r2SCAN predicts that Y3ZnGa3 intermetallic (space group C2/m, no. 12) has a volume of 22.1 Å³/atom.
r2SCAN+rVV10 gives Ba8P3NCl4 (space group R-3m, no. 166) a volume of 33.1 Å³/atom.
r2SCAN predicts that Eu4PdPt3 (space group Pmm2) has a volume of 24.4 Å³/atom.
r2SCAN predicts that VAuAl intermetallic (space group P4/nmm, no. 129) has a volume of 15.3 Å³/atom.
r2SCAN gives Ba10Sr6Ca intermetallic (space group P-31m, no. 162) a volume of 63.1 Å³/atom.
r2SCAN+rVV10 predicts that C16H10N2O3 (space group P-1, no. 2) has a volume of 9.6 Å³/atom.
r2SCAN gives Sr2Zn7Si (space group P-4m2) a volume of 19.7 Å³/atom.
r2SCAN gives cerium europium silicide (CeEu2Si4) (space group Immm, no. 71) a volume of 22.7 Å³/atom.
r2SCAN+U gives SrFe2(SeO3)4 (space group P2/m, no. 10) a volume of 14.5 Å³/atom.
r2SCAN+U gives rubidium copper fluoride (Rb2Cu3F8) (space group C2/m, no. 12) a volume of 16.3 Å³/atom.
r2SCAN+U predicts that magnesium iron fluoride (MgFeF4) (space group C2/c, no. 15) has a volume of 11.2 Å³/atom.
r2SCAN gives Pt5Sn2 intermetallic (space group P4/mmm, no. 123) a volume of 17.6 Å³/atom.